| compound | theory | remark | result |
|---|---|---|---|
| pseudomorphic Ag overlayer on Ru(0001) at 1 ML coverage | r2SCAN+rVV10 | the added element's arrangement is assumed | surface d-band centre of Ag, referenced to the Fermi energy -4.62 eV |
| Rh(111) with Ag in a quarter of its top layer | DFT-PBEsol | the added element's arrangement is assumed | surface d-band centre of Ag, referenced to the Fermi energy -3.85 eV; surface d-band centre of Rh, referenced to the Fermi energy -1.74 eV |
| Cu(111) with one in four surface atoms substituted by Ag | r2SCAN+rVV10 | the added element's arrangement is assumed | surface d-band centre of Ag, referenced to the Fermi energy -4.68 eV; surface d-band centre of Cu, referenced to the Fermi energy -2.69 eV |
| single-crystal silver with (110) surface orientation | r2SCAN+rVV10 | - | surface d-band centre of Ag, referenced to the Fermi energy -4.32 eV |